Simulation summary

Crystal, Space group, System, Method, Remark, Result
MgAs2, -, "(001) film, roughly 8 angstroms thick", PBEsol, -, ionization potential 4.5 eV
Ca2Ir2InSn3, Cm, "neutral Sn interstitial, 32-atom cell", r²SCAN, -, largest shift of a host atom 2.483 Å
FeWO4Cl, P4/nmm, "sheet, 2 ML", PBEsol+U, not the ground state, electron affinity 6.1 eV
pyrochlore calcium pyrotantalate, -, "point defect P_O (next to 2 Ta), 1/28 substitution", LDA, doubtful, calculated widest gap near the Fermi level 1.086 eV
MgIrP, P21/c, "point defect Pt_Ir, 1/8 substitution", r²SCAN, -, substitution energy 0.1 eV
ZrRhCuSi2, I-4m2, "(100) surface, 3.7 Å film", PBEsol+DMFT, -, largest lasting moment of a d shell in the paramagnet 0.056 μB; largest instantaneous moment of a d shell 1.147 μB; mass enhancement of the quasiparticles 1.027
SrAuAs, I41md, "(110) surface, 7.7 Å film", HSE06, -, ionization potential 4.1 eV
Cs3F2Cl, P-3m1, -, PBEsol+D3(BJ), doubtful, hole mass (harmonic mean over directions) 4.008 m_e
RhCuSe4, P2/m, "(100) slab, 19.2 Å thick film", TM, -, work function 5.8 eV
CsCuSe, Cmcm, "(100) slab, 8.2 Å thick film", PBEsol, -, electron affinity 2.6 eV
Pt4CuSn, C2/m, "(010) slab, 9.4 Å thick film", LDA, -, calculated band gap 0.0 eV
RuCoGaGe, F-43m, "(110) surface, 8.3 Å film", r2SCAN+rVV10, -, surface energy 1.5 J/m2